Q: What does PET-MAD-S 1.6 (machine-learned potential) give for LiHSe (Ama2, No. 40)?
A: The energy of formation is -0.7 eV/atom.